Calculated properties

| compound | system | theory | remark | result |
|---|---|---|---|---|
| the aqueous cleavage of the Si-O bond of Si(OH)3-OB(OH)2 (a cluster model of borosilicate glass) by F⁻ with NH4⁺ | 3 further explicit waters, etchant at 1 mol/L, its parts already together, associative path | B3LYP-D4/C-PCM | this method missed its lab check | Gibbs free energy rise ΔG (25 °C, between the two barrier-defining points of ωB97M-V) 56.5 kJ mol⁻¹ |
| the aqueous cleavage of the Mo-O bond of MoO2(OH)-OMoO2OH (a cluster model of MoO3) by NH2OH (by its O) | 3 further explicit waters, etchant at 1 mol/L, a path on which the metal first binds the new group | ωB97M-V/SMD//B3LYP-D4 | this method missed its lab check; includes the metal's uptake of water; the metal may hold too few waters; forms with a further bridge, which can be much lower, were left out | complexation free energy at 25 °C (reactant complex minus separated reactants) -28.2 kJ mol⁻¹; Gibbs free energy difference ΔG at 25 °C of transition state 1 (Mo-O formation accompanied by H transfer) with respect to the sum of the isolated reactants -7.6 kJ mol⁻¹; ΔG of the intermediate vs. separated reactants (bond intact, new ligand other than H2O on the metal, 25 °C) -31.7 kJ mol⁻¹; ΔG‡(TS2) with respect to the separated reactants for Mo–O bond scission at 25 °C 3.6 kJ mol⁻¹; Gibbs free energy of the product complex relative to the separated reactants at 25 °C -9.2 kJ mol⁻¹ |
| organosilicate glass (SiCOH) with one methyl group to each Si (modelled as Si22C22O33H66) | reaction Si-O + CH3OH → Si-OCH3 + H-O of one molecule with one Si-O bond, at one 1.62 Å bond picked as typical, with the attacked Si bonded to 3 O and 1 C, and the leaving O to 2 Si at an angle of 132° to the bond | rev-vdW-DF2 on r2SCAN+rVV10 geometries | barely checked against measurements; the glass is a bond-switching model; probably about 0.2 eV too low, to judge by coupled cluster on molecules | TS energy (relative to the isolated molecule and bare glass) 1.46 eV; energy barrier relative to the most stable pre-reaction complex at the bond 1.97 eV |
| dissociation of adsorbed CH3N(CH3)CH2CH(O)N(CH3)CH3 into adsorbed CH3N(CH3)CH2CHN(CH3)CH3 and O on Co(0001) | - | harmonic transition-state theory on optB88-vdW//rev-vdW-DF2 | the same calculation in rev-vdW-DF2 missed its lab check on barriers | decadic logarithm of the forward rate coefficient in s⁻¹ at 200 °C 7.7; decadic logarithm of the forward rate coefficient in s⁻¹ at 300 °C 8.7; decadic logarithm of the forward rate coefficient in s⁻¹ at 400 °C 9.4; log10 k_b (s⁻¹ per site, unit coverages) at 300 °C 6.9 |